When Ca2AgSb [Fm-3m] is calculated with PBEsol, the polycrystalline longitudinal sound velocity is 4.060 km/s, the polycrystalline shear wave velocity is 2.352 km/s and the elastic Debye temperature θD is 263.2 K.
We ran LDA on InNiSn [P4/nmm] (remark: doubtful: it includes the strain energy of another functional's geometry) and found that its heat of formation is -0.11 eV/atom.